Computed values

Calculations on the dissociation of Si₃H₈* into SiH₃SiH₂* and SiH₃* on the Si-terminated Mo₃Si(110) slab precovered by N(CH₃)₂ at 3.7 per nm² (slab area 1.35 × 10⁻¹⁴ cm² per cell) with rev-vdW-DF2 (remark: the layer rearranges into a higher form than its reference, and a lower one may exist; the search may have missed a lower arrangement of the layer) yield a stretched Si–Si distance of the dissociating bond in the transition state of 3.40 Å, a ν‡ (magnitude of the imaginary frequency, fixed slab) of 33 cm-1, a Q_ads^TS (Bader, net) of -0.52 e and a ZPVE correction to the forward barrier height of 0.00 eV.
With rev-vdW-DF2, we obtain for the reaction Si2Cl6* → 2 SiCl3* on Ni/Si-terminated NiSi(111) precovered with 1.9 (Cp) per nm² (slab area 1.54 × 10⁻¹⁴ cm² per cell) (remark: the barrier may be too low, as DFT didn't follow the whole path; DFT didn't follow the whole path) a stretched Si–Si distance of the dissociating bond in the transition state of 3.21 Å, a ν‡ (magnitude of the imaginary frequency, fixed slab) of 102 cm-1 and a Q_ads^TS (Bader, net) of -1.00 e.